formula, system, functional, remark, result
amorphous SiO2 with a surface OH density of 4.1 nm⁻², "etch step (*O)3SiCl + HCl(g) + H2O(g) → (*O)2SiCl2 + *OH + H2O(g) (HCl breaking the Si-O back bond, with H2O as the proton's relay), initial coordination shell of the reacting Si: 3 O at 1.60, 1.62 and 1.64 Å plus 1 Cl at 2.04 Å, scissile bond 1.64 Å, supercell area 1.45 nm²", HSE06-D3(BJ)//r2SCAN+rVV10, "one patch of a glass that a learned potential made; one site of one small amorphous model; the reference surface relaxed to a lower form; the surface is metastable, as it has a lower form", "computed HOMO–LUMO gap of the thin slab before the step, including surface states 7.34 eV; position of the slab's highest filled level prior to reaction, with the vacuum level set to zero -9.20 eV; position of the slab's lowest empty level prior to reaction, with the vacuum level set to zero -1.86 eV; computed energy gap E_g of the thin slab with its surface states at the transition state 6.24 eV; computed band gap E_g of the thin slab after reaction (surface states included, any gas-phase product removed) 7.27 eV; position of the slab's highest occupied electronic level after the step and loss of any gaseous product (vacuum level set to zero) -9.18 eV"
F-terminated Si(100)-(2×1) (one F per dimer atom), "etch step (*Si)2(*SiF)SiF + H2O(g) + H2O(g) → (*Si)2(*SiF)Si(OH) + HF(g) + H2O(g) (H2O replacing F, with a second H2O as the proton's relay), simulation cell of 1.18 nm²", HSE06-D3(BJ)//r2SCAN+rVV10, "its k-points omit Γ, so the gap may be too wide", "computed HOMO–LUMO gap of the thin slab before the step, including surface states 1.88 eV; position of the slab's highest filled level prior to reaction, with the vacuum level set to zero -7.12 eV; position of the slab's lowest empty level prior to reaction, with the vacuum level set to zero -5.24 eV; computed band gap E_g of the thin slab after reaction (surface states included, any gas-phase product removed) 1.88 eV; position of the slab's highest occupied electronic level after the step and loss of any gaseous product (vacuum level set to zero) -6.76 eV; lowest unoccupied energy level of the slab relative to vacuum after the reaction step and removal of any gaseous product -4.88 eV"